DFT results

formula & space group & system & functional & calculated bandgap [eV] \\
\hline
WMoGeSi$_3$ & Cm & +3% biaxial strain in the (001) plane, other dimensions held & revPBE & 0.00 \\